compound; space group; case; theory; remark; result; measured
Ti2IrPtSi4; Pm; -; SCAN; -; density of states within about 0.2 eV of the Fermi level 0.433 states/eV per atom; -
GaMo2C MAX phase; No. 194; -; r2SCAN; -; density of states within about 0.2 eV of the Fermi level 0.523 states/eV per atom; -
rocksalt LuS; -; -; r2SCAN+rVV10; -; "density of states within about 0.2 eV of the Fermi level 0.404 states/eV per atom; mean Fermi velocity 9.704 10⁵ m/s"; -
W2MoCrN4; P-3m1; +1.5% uniaxial strain along [11-20], other dimensions held; WC; doubtful; density of states within about 0.2 eV of the Fermi level 0.462 states/eV per atom; -
VBiSe4; No. 8; P = 2 GPa; LDA; -; "density of states within about 0.2 eV of the Fermi level 0.552 states/eV per atom; largest spin moment on one atom 0.000 μB"; -
Al5AgMoW; No. 123; -; r2SCAN; -; density of states within about 0.2 eV of the Fermi level 0.131 states/eV per atom; -
Ni; -; -; LDA; -; "density of states within about 0.2 eV of the Fermi level 1.626 states/eV per atom; mean Fermi velocity 2.910 10⁵ m/s; spin polarisation near the Fermi level -77.99 %; shear modulus (Hill average) 112.3 GPa; Young's modulus (Hill average) 294.1 GPa; elastic constant C11 345.7 GPa"; shear modulus = 75 GPa (fcc), Young's modulus = 200 GPa (fcc, 298 K), C11 = 246.5 GPa (single crystal, 293 K, adiabatic)
Ru2EuGe2; No. 139; -; PBE; doubtful; "density of states within about 0.2 eV of the Fermi level 1.194 states/eV per atom; spin polarisation near the Fermi level 53.94 %"; -
B2 FeCo; No. 221; -; PBE; -; "density of states within about 0.2 eV of the Fermi level 0.720 states/eV per atom; mean Fermi velocity 3.620 10⁵ m/s; spin polarisation near the Fermi level -58.84 %; largest spin moment on one atom 2.771 μB"; ordered moment = 2.9 μB (for Fe, ordered alloy, neutron diffraction and magnetometer)
NbPtS2Se2; P2/m; on the lattice of VPtS2Se2; PBE+D3(BJ); -; density of states within about 0.2 eV of the Fermi level 0.660 states/eV per atom; -
NiMnSeTe; No. 156; with the lattice vectors of MnZnSeTe; PBE; doubtful; "density of states within about 0.2 eV of the Fermi level 0.375 states/eV per atom; mean Fermi velocity 2.969 10⁵ m/s; spin polarisation near the Fermi level 61.34 %; largest spin moment on one atom 3.940 μB"; -
WIrO5; No. 38; -; r2SCAN; -; "density of states within about 0.2 eV of the Fermi level 0.236 states/eV per atom; largest spin moment on one atom 0.000 μB"; -
cubic antiperovskite MgCNi3; -; uniaxially strained by -0.8% along [001]; PBE; -; "density of states within about 0.2 eV of the Fermi level 0.879 states/eV per atom; energy relative to the unstrained cell 0.588 meV/atom; uniaxial stress, positive in tension -2.168 GPa"; -
Al2CuNiRu; No. 107; -; WC; -; density of states within about 0.2 eV of the Fermi level 0.533 states/eV per atom; -
zincblende BiGa; No. 216; -; PBEsol+D3(BJ); -; density of states within about 0.2 eV of the Fermi level 0.083 states/eV per atom; -
TaN; P63/mmc; -; WC; -; "density of states within about 0.2 eV of the Fermi level 0.173 states/eV per atom; mean Fermi velocity 4.135 10⁵ m/s"; -
CoNiGeSi; Pmmm; at 12 GPa; PBE; -; "density of states within about 0.2 eV of the Fermi level 0.543 states/eV per atom; mean Fermi velocity 4.755 10⁵ m/s"; -
cubic RuCaO3; No. 221; with the lattice vectors of SrRuO3; PBEsol; -; "density of states within about 0.2 eV of the Fermi level 0.475 states/eV per atom; spin polarisation near the Fermi level 2.37 %; largest spin moment on one atom 0.985 μB"; -
Ta2Cl; No. 12; -; r2SCAN; -; "density of states within about 0.2 eV of the Fermi level 0.648 states/eV per atom; mean Fermi velocity 4.169 10⁵ m/s"; -
ordered Ge0.2Si0.8C; No. 8; +4.5% biaxial strain parallel to (100), zero out-of-plane strain; PBEsol; -; "density of states within about 0.2 eV of the Fermi level 0.124 states/eV per atom; energy relative to the unstrained cell 46.56 meV/atom; mean in-plane stress, positive in tension 13.80 GPa"; -
WNi4; I4/m; -; r2SCAN; -; density of states within about 0.2 eV of the Fermi level 0.846 states/eV per atom; -
Nb2TaC3; No. 164; -; AM05; -; density of states within about 0.2 eV of the Fermi level 0.341 states/eV per atom; -
TiWO5; Amm2; -3.6% biaxial strain in the (001) plane; PW91; -; density of states within about 0.2 eV of the Fermi level 0.085 states/eV per atom; -
SnGe7Si2; R3m; +0.75% biaxial strain in the (0001) plane; vdW-DF; doubtful; density of states within about 0.2 eV of the Fermi level 0.031 states/eV per atom; -